Simulation summary

crystal & case & functional & average DOS within approximately ±0.2 eV of the Fermi level [states/eV per atom] \\
\hline
LaCuIn2 & (001) film, about 11 Å thick (on the ordered crystal's own axes), with Cd for the outermost In & DFT-LDA & 0.674 \\